BEEF-vdW (VASP) run on chemisorbed oxygen on Ag(111) dosed at 400 K with 30 L of O₂ finished: adsorption energy of the last O atoms = -0.248 eV, mean O adsorption energy = -0.335 eV
a tunnelling model on HSE06 with spin–orbit coupling run on B substituting for Si in atomic layer 1 (site 1, coordinated by 1 Ti, 1 Ge and 3 Si) in sample 18 of an amorphous Ti₀.₅₀(Si,Ge)0.50 contact on Si₀.₅Ge₀.₅ finished: log10 of the contact resistivity in Ω cm² = -9.00
DFT (r2SCAN) run on B for Si in plane 2 (site 4, with 3 Ti and 3 Si as neighbours) at a contact of amorphous Ti0.50Si0.50 on Si, sample 14 finished: volume added by the dopant = -10.5 Å³, energy left once the dopant is taken out = 0.00040 eV, volume change left once the dopant is taken out, in size = 0.31 Å³
PET-MAD (a learned potential) run on Σ7 (123) boundary in copper with sulfur replacing the host atom at its largest-volume site finished: segregation energy per defect = -0.349 eV, boundary energy = 0.691 J/m², excess volume = 0.914 Å
the mean of r2SCAN and BEEF-vdW run on oxygen on Hf(0001) at -3% strain finished: O adsorption energy at 1/4 ML = -6.12 eV, O adsorption energy from 1/4 to 1/2 ML = -5.87 eV, O adsorption energy from 1/2 to 1 ML = -5.11 eV, upright O vibration at 1/4 ML = 455 cm⁻¹, energy of swapping the top two layers under oxygen = 0.00 eV/atom
HSE06 with spin–orbit coupling run on C substituting for Si in atomic layer 1 (site 1, coordinated by 1 Ti, 1 Ge and 3 Si) in sample 17 of an amorphous Ti₀.₅₀(Si,Ge)0.50 contact on Si₀.₅Ge₀.₅ finished: segregation energy from the bulk = -0.633 eV, shift of the electron barrier = 0.236 eV
LDA (CP2K, unrelaxed, minimal basis) run on a (10-11) grain boundary in Ru with C in hole 1, in a 2-fold cell finished: specific resistance = 0.3765 fΩ m²
PET-MAD (a learned potential) run on Si diffusion step along Si⁰–Si³⁺–O in SiO₂/Si(111) interface model A (entry 12, d(Si–Si) = 2.39 Å, ∠Si–O–Si = 133°) finished: formation energy relative to the atom in crystalline Si = 3.97 eV, migration barrier = 0.205 eV
PET-MAD (a learned potential) run on one sulfur atom migrating via Si⁰–Si⁺¹–O at the model D interface between SiO₂ and (110) silicon (entry 50, with a 2.33 Å Si–Si bond and a 149° Si–O–Si angle) finished: energy change in the hop = -0.0728 eV, migration barrier = 0.738 eV
DFT (r2SCAN) run on tin dopant replacing silicon at site 3 of atomic plane 4 (coordinated by 4 Si) at the interface between silicon and amorphous Ni₀.₅₀Si₀.₅₀, sample 4 finished: volume added by the dopant = 7.19 Å³, energy left once the dopant is taken out = 0.00092 eV, volume change left once the dopant is taken out, in size = 0.16 Å³
r2SCAN (our DFT code, relaxing) run on Σ3(112) Ir grain boundary co-doped with H at interstitial position 1 and Si on the small-volume Ir site finished: segregation energy per defect = -0.386 eV, excess volume = 1.00 Å, specific resistance = 0.8966 fΩ m²
PET-MAD (a learned potential) run on O₂ on monolayer zinc supported on rhenium (0001) at a strain of -2.5% and an oxygen coverage of 1/4 monolayer finished: O2 dissociation barrier = 0.00 eV, O2 dissociative adsorption energy = -5.61 eV
kinetic Monte Carlo on r2SCAN (our DFT code, runs: 128) run on chemisorbed oxygen on Ru(0001) dosed at 400 K with 7 L of O₂ finished: oxygen coverage = 0.18 ML
r2SCAN (VASP, relaxed, force limit: 0.01, spin orbit: False) run on Sn for Si in the film (site 8, with 8 Ti and 1 Si as neighbours) at a contact of amorphous Ti0.62Si0.38 on Si, sample 2 finished: segregation energy from the bulk = 0.788 eV, shift of the electron barrier = 0.0391 eV, volume added by the dopant = 4.48 Å³
DFT (r2SCAN) run on Σ27(552) grain boundary in Mo with O in hole 3 and its roomy atom taken out and S for its tight atom finished: segregation energy per defect = -2.36 eV, excess volume = 1.01 Å, specific resistance = 1.263 fΩ m²
OrbMol (a learned potential, on PBE0 structures) run on gas-phase HF₂Si–OSiF₃ finished: Si-O bond energy = 6.415 eV, reaction energy with an F atom = -0.378 eV